First-principles data

r2SCAN run on Mg2ZrIr3(001) (space group Cmmm) finished: surface energy = 2.1 J/m²
r²SCAN+rVV10 run on Y5ScN6(131) (space group C2/m) finished: surface energy = 1.3 J/m²
r2SCAN run on YFe3Al2(221) (space group Cmmm) finished: surface energy = 1.8 J/m²
r²SCAN+rVV10 run on Al2Si4O10(O2) (space group P-1), (001) surface finished: surface energy = 0.1 J/m²
r²SCAN+rVV10 run on PtGa15Ge4Sb8Te4 (space group Cm), (111) surface finished: surface energy = 0.8 J/m²
r2SCAN run on Li2Sr2HfSe5(10-1) (space group C2/m) (remark: may be polar) finished: surface energy = 0.7 J/m²
r2SCAN run on Zr3TiSn4O12(021) (space group Pm) finished: surface energy = 0.7 J/m²
r2SCAN run on HfTi5N5(20-1) (space group C2/m) finished: surface energy = 1.7 J/m²